Computed values

Formula	Space group	Case	Functional	Surface energy [J/m²]
FeAsS (11-1) surface	No. 14	no spin	r2SCAN	1.54